Simulation summary

According to r2SCAN+rVV10, C in an interstitial position (C_i) in rhombohedral indium(II) selenide has a Q_Bader(C), q = +1 of -1.07 e and a Q_Bader(C), q = -1 of -1.18 e.
According to r2SCAN+rVV10, C in an interstitial position (C_i) in rhombohedral Bi3 Sb1 Te6 (R-3m) (chemically ordered alloy) has a Q_Bader(C), q = +4 of -1.00 e, a Q_Bader(C), q = +1 of -1.09 e and a Q_Bader(C), q = -2 of -1.28 e.